- RuPt12Pd3 [P4/mmm], neutral C interstitial, 32-atom cell, from the pure elements: DFT-r2SCAN (remark: doubtful) formation energy E_f 1.80 eV
- CuBi3O6 [#10], neutral copper monovacancy, 40-atom cell, μi = μi(pure element): optB88-vdW (remark: doubtful: it includes the strain energy of another functional's geometry) formation energy E_f 3.35 eV
- NbRu2Cu [#123], neutral copper-on-niobium antisite defect, 32-atom cell, μi = μi(pure element): DFT-HSE06 (remark: doubtful: it includes the strain energy of another functional's geometry) formation energy E_f 2.85 eV
- Cd5ZnS5Se [Cm], neutral Li interstitial, 36-atom cell, from the pure elements: DFT-HSE06 (remark: doubtful: it includes the strain energy of another functional's geometry) formation energy E_f 0.41 eV